Calculated properties

Crystal	Symmetry	System	Functional	Remark	Result
H-terminated Ge(100)-(2×1) (one H on each dimer atom) after adsorption of 6.3 O per nm²	-	surface unit cell of 1.28 nm²	r²SCAN+rVV10	a rebuilt layer, which a real surface needn't reach	number of broken back bonds per cell 3
a-InZnO (In:Zn = 5:1)	-	O atom (bonded to 3 In; 2.82 Å from the defect) at two interstitial H from a split H2 (charge 0; as one H on metal and a hydroxyl; the metals nearest to either H are In at 1.8 Å, Zn at 2.3 Å, In at 2.6 Å, In at 2.8 Å and In at 3.2 Å)	DFT-r2SCAN	such values missed their lab check; a learned potential made the glass	¹⁷O C_Q 4.75 MHz; electric-field-gradient (EFG) asymmetry η 0.43
HF-mediated In–N bond scission in the InN model cluster In(OH)2(H2O)-NH2 in water	-	explicit solvation by 3 further H2O, 1 mol dm⁻³ etchant, mechanism in which the metal first coordinates the new ligand	ωB97M-V/SMD//B3LYP-D4	this method missed its lab check; includes the metal's uptake of water; the metal may hold too few waters	ΔG(separated reactants → product complex) at 25 °C -15.1 kJ mol⁻¹
amorphous indium gallium zinc oxide with an atomic ratio of In:Ga:Zn = 3:1:1	-	O atom (bonded to 3 In and 1 Zn at 2.11 to 2.18 Å), quenched structure 8, no defects	r²SCAN with semicore states	such values missed their lab check; a learned potential made the glass	¹⁷O C_Q 1.46 MHz
tetragonal PbTiO3(001) thin film (space group P4mm) with iron (001) top and bottom electrodes shorted together	-	film: 17 cation layers, termination: PbO, electrodes: Fe (bcc) strained to the film, model: abrupt single-domain	PBEsol on r²SCAN+rVV10 geometries	not checked against measurements; carriers spilled into the film in r2SCAN+rVV10, so barriers and fields reflect a pinned band edge, not the interface	normal component of the electric field within the film (negative if directed against the polarisation) -1.9 MV/cm
α-cristobalite SiO2(101) with 4.9 single silanols per nm²	-	reaction O-H* + SiH3Cl → O-SiH3* + HCl (first ligand exchange), 1.63 nm² cell	rev-vdW-DF2//r²SCAN+rVV10	not checked against measurements	reactant adsorption energy (negative if bound) -0.36 eV; overall reaction energy ΔE (isolated reactants → isolated products) 0.00 eV; ΔE from infinitely separated reactants to infinitely separated products for the best of the sites tested -0.12 eV; energy of the adsorbed products relative to the separated reactants, prior to desorption -0.30 eV; E_des of the gas-phase product 0.30 eV
Cl_ad on free-standing ML GaTe	-	-	DFT-HSE06	such sites, shapes and spins missed their lab check	total spin moment, charge state +1 0.0 μB; separation between the Cl atom and its closest neighbour, Ga, for q = +1 2.18 Å; h_Cl above the outer atomic plane (q = +1) 2.80 Å; Cl Bader charge, charge state +1 -0.60 e; total spin moment, charge state 0 1 μB; separation between the Cl atom and its closest neighbour, Ga, for q = 0 2.20 Å
Al-doped tetragonal (P42/nmc) ZrO2 with Al on 12.5% of cation sites and compensating vacancies on 3.12% of O sites	-	in-plane lattice fixed to the polar phase's (111) plane at 0% biaxial strain, most stable orientation of this phase, one Zr28Al4O62 special quasirandom structure	DFT-PBEsol	not checked against measurements; the tetragonal cell is distorted, and is tetragonal only on average	mean optical dielectric constant 5.25
isolated Ta atom on suspended defect-free single-layer 2H-MoS2, strained 2% biaxially in tension	-	transition-state structure for through-plane migration across the sheet	r²SCAN+rVV10	-	magnitude of z relative to the sheet midplane 0.20 Å; electrons lost by Ta according to Bader charge analysis 1.62 e; Hirshfeld atomic spin moment, Ta 0.13 μB; total magnetic moment 1 μB; shortest Ta–S interatomic distance 2.40 Å; shortest Ta–Mo interatomic distance 2.52 Å
Al diffusion along the Σ3 (111)[1-10] symmetric tilt grain boundary in fcc Rh	-	-	DFT-r2SCAN	this method missed its lab check	activation enthalpy of diffusion in the [1-10] direction, including any defect formation enthalpy 3.24 eV; activation enthalpy of diffusion in the [11-2] direction, including any defect formation enthalpy 3.24 eV; change in diffusion activation energy from bulk to boundary (direction of lowest activation energy) -0.22 eV; activation energy in the easiest direction minus the bulk value, plus the segregation energy -0.31 eV
intact Al–O bond near the amorphous Al2O3/amorphous Si3N4 interface	-	1.1 Å into the amorphous Al2O3 from interface 1, total charge 0, reaction: Al-O + H2 → Al-H + H-O	r²SCAN+rVV10	one path at one site in one model; not checked against measurements	E_TS − E_IS 1.54 eV; E_a,rev 0.45 eV; reaction energy 1.09 eV
pristine Nb(110)	-	ordered monolayer of the amine C4H11N (R-NH2 → RNH2*, R = butyl)	rev-vdW-DF2	this kind of calculation missed its lab check	SAM packing density with the lowest energy per adsorbate (3.72 vs 4.34 vs 5.21) 3.72 molecules/nm²
W(110), with half a layer of O in threefold hollows (2×1)	-	gain peak (mostly the C-H stretch of CH3 bonded to N; the higher in wavenumber of 2 such) in the infrared difference spectrum (after less before, reacting groups only, field normal to the surface, 20 cm-1 line width) of the step SiMe3(NMe2) → SiMe3* + NMe2*, 1.1 nm² cell	r²SCAN+rVV10	such values missed their lab check in r2SCAN+rVV10; the product may have lower forms	harmonic vibrational frequency 2999 cm^-1
the product complex of the gas-phase ligand exchange ReCl5 + Zn(C2H5)2 → Re(C2H5)Cl4 + Zn(C2H5)Cl	-	triplet	ωB97X-D3(BJ)	-	Zn–Cl distance (bond formed in the reaction) 2.38 Å; Zn-Cl Mayer bond order (bond formed by the reaction) 0.47
oxygen interstitial close to the amorphous SiO2/amorphous InGaZnO4 interface	-	1.8 Å into the amorphous InGaZnO4 from interface 1, bonded to 1 In + 1 Si + 1 Zn at charge +2, bonded to 1 In + 1 Si + 1 Zn at charge -2	DFT-r2SCAN	one site in one model; includes a wider rearrangement of the stack; the defect moves or rebonds away from this site; not converged with the cell's size; its depth differs with its charge; the same calculation in HSE06 missed its lab check	thermodynamic charge-state transition energy (0/-2) measured from the valence band top of amorphous InGaZnO4 0.99 eV
TiN	Fm-3m, #225	open step (edge ∥ [11-2]) on the (111) surface (Ti termination), unreconstructed single-layer step, (243) vicinal, 8.9 Å terraces, lowest-energy PBEsol edge termination at midway chemical potentials, least-coordinated atom Ti with 3 neighbours, 1 excess N per period relative to bulk and terraces	RPBE on rescaled PBEsol geometries	the same calculation in r2SCAN+rVV10 missed its lab check; the unreconstructed terrace may be unstable against steps	step energy per repeat unit at the midpoint of the pure-element chemical potential limits -992 meV; step line energy at the midpoint of the chemical potential range bounded by the pure elements -189.3 meV/Å; step energy per repeat unit under Ti-rich conditions (Δμ_Ti = 0 relative to elemental Ti) 542 meV; step energy per repeat unit under N-rich conditions (Δμ_N = 0 relative to elemental N) -2527 meV
beta-Ga2O3	C2/m	Li on Ga's site next to interstitial H, on the Ga site with 4 O neighbours at a mean 1.84 Å, net spin 2 μB at charge +1 and 1 μB at charge 0	DFT-r2SCAN	the host also self-traps holes; from an extrapolated curve; such barriers missed their lab check, and real ones can be far lower	classical h⁺ capture barrier (CCD curve crossing, q_initial = 0) 0.07 eV; Marcus barrier for hole capture in charge state 0 0.07 eV
HfZrO4	Pc, #7	Al_Zr–F_O center, polar orthorhombic phase, Hf and Zr in alternate (001) planes, charge -1, spin 1/2, on the O site with 1 Hf and 2 Zr at a mean 2.11 Å, about C1 symmetry, nucleus: O with 2 Zr at 2.11 to 2.31 Å and 2 Hf at 2.13 to 2.18 Å, 2.31 Å from the atom with the most spin	r²SCAN on HSE06 geometries	-	¹⁷O NQCC -1.08 MHz; spin density integrated over the atom's Voronoi cell 0.078 electrons
TaSi2	P6222	Cl trapped at a vacancy of Ta, Cl next to 5 Si and 1 Ta	RPBE on rescaled r²SCAN geometries	not checked against measurements	binding energy of interstitial chlorine to the vacancy excluding ZPE (positive for attraction) 3.93 eV; E_b(Cl–vacancy) for interstitial Cl (positive = bound, incl. r²SCAN ZPE) 3.95 eV
an intermediate of the gas-phase protolysis WH2Cp2 + PH3 → WH2(PH2)Cp + CpH	-	singlet, whose only reacting bonds are the old W-C and the new W-P	PBE0-D3(BJ)//ωB97X-D3(BJ)	not checked against measurements	enthalpy relative to the separated reactants at 298 K 127.4 kJ mol⁻¹
the reaction MoOCl3* + Al* → MoOCl2* + AlCl* on Mo(110) precovered with 14.3 Al per nm²	-	1.12 nm² cell	r²SCAN+rVV10//rev-vdW-DF2	the same calculation in rev-vdW-DF2 missed its lab check on clean surfaces' barriers; the clean surface's value is doubtful	ΔE_TS relative to the clean surface (gas-phase reference for both) 2.55 eV
ZnInGaO4	R3m, #160	F_O, ordered crystal model, O site in a 1 Ga/3 Zn coordination shell, defect charge q = +1, N_def = 1×10^20 cm^-3, phonon-electron scattering omitted	r²SCAN + T-matrix and Boltzmann transport	this method missed its lab check on dopants that give free carriers; the real, disordered material conducts heat much less well	avg. phonon-defect scattering rate (ΔM only, f = 1.5 THz) 0.00096 ns⁻¹
HfB2	P6/mmm, #191	vacancy-assisted aluminum migration, Hf-site substitutional–vacancy pair, vacancy also on the Hf site	RPBE on r²SCAN geometries	not checked against measurements; an upper bound; a lower path may be missing; activation energies built on it missed their lab check	migration energy in the (001) plane 5.13 eV; upper bound on the migration barrier for three-dimensional diffusion 8.48 eV; highest saddle-point energy for solute jumps, relative to the most stable solute–vacancy pair 1.01 eV
gaseous Cr(acac)3	-	name: tris(acetylacetonato)chromium	PBE0-D3(BJ)//ωB97X-D3(BJ)	not checked against measurements; this method's vertical and adiabatic electronic energies are in an impossible order, so at least one is poor	vertical electron affinity 0.39 eV
the gas-phase dissociation MoCl5(OSiMe3)⁻ → MoCl4(OSiMe3)⁻ + Cl	-	-	ωB97M-V//ωB97X-D3(BJ)	not checked against measurements; far from the other functionals	D(0 K) 2.06 eV
gaseous Ru(Me-amd)	-	name: (N,N'-dimethylacetamidinato)ruthenium	binary-encounter-Bethe (BEB) theory on Hartree-Fock orbitals with an ωB97M-V threshold	not checked against measurements; its ionization threshold is unsure; a ground state's spin is unsure	total electron-impact ionization cross section at 8 eV 0.284 Å²; total electron-impact ionization cross section at 10 eV 1.23 Å²; total electron-impact ionization cross section at 12 eV 2.43 Å²
a-GaZnO (Ga:Zn = 1:1)	-	O atom (bonded to 2 Ga and 2 Zn; 3.88 Å from the defect) at an O vacancy with one H 2.4 Å away (charge -1; as H on metal; the missing O was bonded to 1 Ga and 2 Zn; the metals nearest to the vacant site are Ga at 1.4 Å, Zn at 1.6 Å, Zn at 1.7 Å, Ga at 3.3 Å and Ga at 3.4 Å)	DFT-r2SCAN	not checked against measurements; a learned potential made the glass; metals trap two of the electrons; without the cell's charged background, about 0.2 eV higher per unit of positive charge; with the core hole its sign may differ	initial-state chemical shift of the O 1s binding energy from its mean in the defect-free film -0.44 eV; initial-state ΔBE(O 1s) vs. the same atom without the defect -0.45 eV
PtAl2	Fm-3m, #225	Bi_Pt	optB86b-vdW on r²SCAN geometries	not checked against measurements	Bi impurity formation energy, referenced to bulk Bi and bulk Pt 3.20 eV
an extra Ni atom in amorphous Al3O3N	-	charge +1, mean over cells' lowest sites	DFT-r2SCAN	a learned potential made the glass	electrons lost by Ni according to Bader charge analysis 0.53 e; total magnetic moment 1 μB
Al	Fm-3m, #225	kink in the A-type step on the (111) surface, unreconstructed (15 13 23) stepped surface with a kink every 12.8 Å and 9.3 Å terraces, for the Al atom having 11 neighbors inside a 3.41 Å radius	DFT-PBEsol	-	displacement u_⊥ from the bulk lattice site (normal to the vicinal plane, positive outwards) 0.06 Å; mean signed deviation of bond lengths from their bulk values 0.2 %
gaseous YCl3(NH3)	-	name: amminetrichloroyttrium	binary-encounter-Bethe (BEB) theory on G0W0 levels//ωB97X-D3(BJ)	not checked against measurements	peak total electron-impact ionisation cross-section 18.0 Å²; peak position of the electron-impact ionization cross section 68 eV
GaP	F-43m, #216	lithium interstitial at the Ga-core 90-degree Shockley partial, Burgers vector 1/6⟨112⟩, line along ⟨110⟩, glide plane (111), core structure: glide set, with the double-period reconstruction, one defect per 15.4 Å of line	HSE06 on r²SCAN geometries	the same calculation in r2SCAN missed its lab check in Si; includes the potential of a charged line, which depends on the cell	defect–dislocation binding energy at E_F = E_V + 0.75 eV, positive for attraction 0.68 eV; defect–dislocation binding energy at E_F = E_V + 1.72 eV, positive for attraction 0.68 eV